Calculated properties

crystal	space group	case	functional	remark	result
rhombohedral SrIrZn2	R-3m	(11-20) slab, slab thickness = 4.3 Å	DFT-PBEsol	-	electron work function 3.1 eV
monoclinic Ga7AlAs2Sb6	Cm	neutral V_As (next to 4 Ga), 32 atoms per supercell, pure elements as reference	hybrid DFT (HSE06)	doubtful: it includes the strain energy of another functional's geometry	E_form 3.3 eV
Mg2Al2S2Se3	-	neutral V_Se (3-fold site) in a sheet, 36 atoms per supercell, pure elements as reference	TPSS	doubtful: it includes the strain energy of another functional's geometry	E_form 4.0 eV
orthorhombic Hf3AlN	Cmcm	In_Al, 1 out of 6	DFT (r2SCAN)	-	lattice parameter a 3.312 Å; lattice constant b 11.40 Å; c-axis length 8.896 Å; mean dopant–neighbour distance over the 8 closest atoms 2.927 Å; relative variation of the volume per atom 1.040 %